DFT results

Within LDA, a (1 0 0)-oriented tetragonal SrIr$_{2}$Si$_{2}$ surface (I4/mmm) (thickness t = 12.3 Å) is found to have a work function of 4.25 eV. Within HSE06, a (0 0 1)-oriented orthorhombic Ti$_{2}$AlO$_{5}$ surface (Cmcm) (thickness t = 19.3 Å) is found to have a work function of 3.29 eV. Within SOGGA, a (1 0 0)-oriented tetragonal Sr$_{2}$NiH$_{5}$ surface (I4mm) (thickness t = 7.8 Å) is found to have a work function of 2.34 eV. a (10-11)-oriented rhombohedral Ce$_{2}$SeF$_{4}$ surface (R-3m) (thickness t = 10.5 Å) was studied in PBEsol, where its work function equals 3.73 eV. a (1 1 0)-oriented tetragonal Pt$_{5}$Au$_{4}$ surface (I4/mmm) (thickness t = 12.0 Å) was studied in r2SCAN, where its work function equals 5.53 eV. Within PBEsol, a (0 1 0)-oriented orthorhombic La$_{2}$NiSb surface (Pnma) (thickness t = 11.2 Å) is found to have a work function of 3.14 eV. Within PBEsol, a (1 0 0)-oriented orthorhombic SrIn$_{5}$ surface (Cmmm) (thickness t = 4.7 Å) is found to have a work function of 3.68 eV. A film with its surfaces parallel to the (010) planes of Pt$_{5}$Ni (≈12-Å-thick layer) was studied in PBEsol, where its work function equals 5.72 eV. a (1 0 0)-oriented tetragonal YTaAl surface (P4/nmm) (thickness t = 4.1 Å) was studied in HSE06, where its work function equals 3.36 eV. a (0 0 1)-oriented orthorhombic PdAu$_{2}$Al$_{6}$ surface (Immm) (thickness t = 6.3 Å) was studied in HSE06, where its work function equals 4.52 eV. The (110) surface of WCu4Al3 (P4/mmm) (3.9 Å film) was studied in HSE06, where its work function equals 4.35 eV. a (1 0 0)-oriented tetragonal BaIrNiSi$_{2}$ surface (I-4m2) (thickness t = 4.0 Å) was studied in PBEsol, where its work function equals 4.35 eV. Within TASK, a (1 1 0)-oriented cubic CoAgAl$_{2}$ surface (Fm-3m) (thickness t = 4.2 Å) is found to have a work function of 3.99 eV. Within LDA, the (110) surface of CrIrGa2 (Fm-3m) (8.5 Å film) is found to have a work function of 4.89 eV. Within HISS, a (1 1 1)-oriented cubic Hf$_{2}$Ru$_{6}$C surface (Fm-3m) (thickness t = 18.3 Å) is found to have a work function of 4.48 eV. Within r2SCAN, a (11-20) film of ScPdSi (about 11 Å thick (on the ordered crystal's own axes)) is found to have a work function of 4.20 eV. Within MS0, the (10-10) surface of Pt2In3 (P-3m1) (11.8 Å film) is found to have a work function of 4.62 eV. a (1 0 0)-oriented monoclinic AuAsTe surface (C2/m) (thickness t = 5.9 Å) was studied in HSE06, where its work function equals 4.42 eV. a (11-20)-oriented hexagonal TiPdGe surface (P6$_{3}$mc) (thickness t = 6.3 Å) was studied in LDA, where its work function equals 4.94 eV. a (11-20)-oriented hexagonal Li$_{2}$Ba$_{2}$SbBi surface (P-6m2) (thickness t = 7.4 Å) was studied in LDA, where its work function equals 3.02 eV. Within HISS, a (11-20)-oriented rhombohedral Sc$_{4}$Ag$_{2}$ZnGa surface (R-3m) (thickness t = 7.1 Å) is found to have a work function of 3.93 eV. a (10-10)-oriented trigonal Y$_{2}$ZrRh$_{3}$ surface (P-3m1) (thickness t = 12.2 Å) was studied in PBEsol, where its work function equals 3.01 eV. Within PBEsol, the (001) surface of BaSrGe3 (Cmcm) (8.4 Å film) is found to have a work function of 3.22 eV. Substitutional S on the Te site (next to 1 Ge and 2 Sb) in a sheet of GeSbTe$_{3}$ (with 16.7% sulfur) was studied in r2SCAN+SOC (remark: doubtful), where its work function equals 5.28 eV.